1. hexagonal TaSi2 in P6_222, vacancy-mediated migration of Pd, Si-site species + V_Si pair, chemical-potential range cut off by elemental precipitation or spontaneous vacancies, stability against other compounds not imposed: optB86b-vdW on r2SCAN geometries (remark: the same calculation in r2SCAN missed its lab check; diffusion in real samples may be far faster) activation energy of diffusion with equilibrium vacancies (Ta-rich) 2.02 eV, activation energy of diffusion with equilibrium vacancies (Si-rich) 2.70 eV
2. hexagonal Ti2AlN in P6_3/mmc, vacancy-mediated migration of Ag, substitutional on the Al site, paired with V_Al: PBEsol on r2SCAN geometries (remark: the same calculation in r2SCAN missed its lab check; diffusion in real samples may be far faster) activation energy of diffusion with equilibrium vacancies (against bulk Al) 3.98 eV